Compound; Symmetry; Case; Functional; Remark; Result; lab value
ScNb2O6; P21/c, #14; -; r²SCAN; -; volume 11.9 Å³ per atom; -
Mn5C2; C2/c; -; r²SCAN; -; calculated band gap 0.00 eV; -
(010)-oriented TiNb2Co2NiSi3 surface; Pnma, #62; NSP calculation; r²SCAN; -; surface energy 2.94 J/m²; -
CsSbSe2; P21/c, #14; -; r²SCAN; -; "shear modulus 8 GPa; Young's modulus 20 GPa"; -
CaB2C2; I4/mcm, #140; bands: hse06, direction: fastest, kelvin: 300, field: 100, length: 50; ensemble Monte Carlo (on r2SCAN's valleys corrected by HSE06); with couplings borrowed from higher states; "drift velocity of electrons at 100 kV/cm 1.20 10⁷ cm/s; mean energy of electrons at 100 kV/cm 0.098 eV; mean velocity of electrons over their first 50 nm at 100 kV/cm 1.11 10⁷ cm/s; electron mobility along the field by Monte Carlo 290 cm²/(V s)"; -
MgB2C2; P-31m; (0001) surface; PBEsol; -; surface energy 1.05 J/m²; -
(101)-oriented MnAs2 surface; Pnnm, #58; -; r²SCAN; -; work function 4.96 eV; -
Ca3Pd4Pb13; Pm-3n; (100) surface, slab: large; r²SCAN; -; adsorption energy of H by r2SCAN -0.08 eV; -
Li2Ti3N4; R-3m, #166; -; r²SCAN; -; "density 4.35 g/cm³; energy above competing phases 31 meV/atom; cohesive energy 5.58 eV/atom; states at Fermi level 0.29 per eV per atom"; -
KGdZn6V16O48; P1, #1; -; r²SCAN; -; "density 3.99 g/cm³; cohesive energy 5.54 eV/atom"; -
Sn2ClF5; P1; -; r2SCAN+rVV10; -; volume 16.8 Å³ per atom; -
VWMnFe3Al2; R3m, #160; -; r²SCAN; -; bulk modulus 251 GPa; -
K8Tl3Ta2O6F9; I4mm; -; r2SCAN with spin-orbit coupling; -; "spin splitting at the conduction edge in r2SCAN 0.000 meV; linear coefficient of the conduction edge's spin splitting in r2SCAN 0.00 eV Å; share of Rashba's pattern in the conduction edge's spins in r2SCAN 0.00 %; valley splitting of the valence edge in r2SCAN 0.000 meV"; -
Bi2O3; C2; (10-1) surface; r²SCAN; -; ionization potential 5.18 eV; -
CaHgMo2O8; I-4, #82; -; G0W0 with the Bethe-Salpeter equation (from r2SCAN); estimated for the indirect exciton, with the direct one at 3.25 eV; calculated optical gap by G0W0 and the Bethe-Salpeter equation 3.17 eV; -
PbZr2O6; P21/c, #14; -; r²SCAN; -; "shear modulus 64 GPa; Young's modulus 170 GPa"; -
CuIn2Al2F15; P-1, #2; -; r2SCAN+rVV10; -; energy of formation -3.03 eV per atom; -
Co2HfSi; Fm-3m, #225; -; r²SCAN; -; energy of formation -0.58 eV per atom; -
ordered In0.5Ga0.25Al0.25P; I-4, #82; -; HSE06; -; calculated band gap 2.31 eV; In0.5Ga0.25Al0.25P (alloy, F-43m): band gap = 2.25 eV (disordered alloy, at direct-indirect crossover composition)
Zr13Hg6N8; P-3m1; -; PBEsol; -; energy of formation -1.28 eV per atom; -
Hf5In2B8; R-3m, #166; -; r²SCAN; -; "elongation of the equilibrium shape 1; flatness of the equilibrium shape 5.13; share of the equilibrium shape on its main form of face 73 %; mean surface energy of the equilibrium shape 1.03 J/m²; formation energy of a 5 nm particle -0.724 eV per atom; sphericity of the equilibrium shape 0.61"; -
wurtzite ZnTe; P63mc; -; r2SCAN+rVV10; -; "binding energy of a hydrogen-like donor 16.3 meV; orbital radius of a hydrogen-like donor 43.9 Å; static permittivity that screens a point charge 10.0"; -
Mn6Ti2N7; P4/mmm, #123; -; r²SCAN; -; energy of formation -0.93 eV per atom; -
Hf2Ti4AuC4Cl3; C2/m; -; PBEsol; -; energy of formation -1.14 eV per atom; -
Ta8SbSe; P4; -; r²SCAN; -; energy of formation -0.16 eV per atom; -
(001)-oriented W3Al2Si4 surface; C2, #5; -; r²SCAN; -; surface energy 2.21 J/m²; -
ScSi2; Cmcm, #63; elements: metals; r²SCAN; -; energy of the cheapest swap of two unlike atoms 2.87 eV; -
K2BiPaO6; P23, #195; -; r²SCAN; -; volume 18.1 Å³ per atom; -
YInP2; P3m1; (01-11) surface; r2SCAN+rVV10; may be polar; surface energy 0.92 J/m²; -
Ga2SbO5; Cmcm, #63; -; r2SCAN+rVV10; -; energy of formation -1.73 eV per atom; -
NaZrTi4NbSi10As2; Amm2, #38; -; PBEsol; -; net moment 0.00 μB per atom; -
HfTi2TaNbC4N; Imm2, #44; -; r²SCAN; -; "density 9.26 g/cm³; energy above competing phases 16 meV/atom; cohesive energy 7.63 eV/atom; states at Fermi level 0.29 per eV per atom"; -